DFT results

crystal & system & theory & remark & Arrhenius E$_a$ of defect diffusivity D, charge +1, 100–400 °C [eV] & Arrhenius pre-exponential of the diffusivity as log10(D$_0$ in cm²/s), q = +1, T = 100–400 °C \\
\hline
H interstitial in amorphous InGaZnO$_4$ & 168-atom sample no. 6 & DD-PBE0 + transition-state theory with r²SCAN prefactors & a learned potential made the glass; the activation energy is too high, to judge by measurements & 1.35 & -1.7 \\